Simulation summary

Ni3Sn2Sb [Cmcm], (110) facet, 17.7 Å thick layer; PBEsol; work function Φ 4.62 eV
ScTeI [P3m1], nanosheet, 4L; LDA (remark: doubtful); work function Φ 4.09 eV